We ran hybrid DFT (HSE06) on SnF2 (P4/nmm) (on the lattice of PbF2) and found that its calculated smallest direct gap is 4.320 eV.